{"compound": "α-cristobalite SiO₂(101) surface with 4.9 single silanols/nm²", "system": "etch step (*O)SiF3 + HF(g) + NH3(g) → *OH + NH3(g) + SiF4(g) (HF breaking the last Si-O back bond, with NH3 as the proton's relay), 1.63 nm² cell", "method": "HSE06-D3(BJ)//r2SCAN+rVV10 with a CCSD(T) cluster correction", "remark": "r2SCAN+rVV10 missed its lab check on barriers; a barrierless path may exist; a higher saddle may lie on the way; a lower path may exist; the saddle covers only a later part of the step", "ETS (relative to separated reactants) [eV]": -0.91}
{"compound": "Hf₂Si₂O₅N₂ with an amorphous structure", "system": "reaction Hf-O + H2 → Hf-H + H-O of one molecule with one Hf-O bond, at one 2.21 Å bond picked for a low transition state, with the attacked Hf bonded to 6 O, and the leaving O to 3 Hf at angles of 99° and 137° to the bond", "method": "rev-vdW-DF2 on r2SCAN+rVV10 geometries", "remark": "barely checked against measurements; a learned potential made the glass; other bonds change too; probably about 0.2 eV too low, to judge by coupled cluster on molecules; the search is unsure in glasses with a metal; the attacked bond doesn't fully break; a higher saddle may lie on the way", "E(TS) − E(free molecule) − E(empty glass) [eV]": 0.78, "barrier height from the molecule's lowest-energy configuration adjacent to the bond [eV]": 0.94}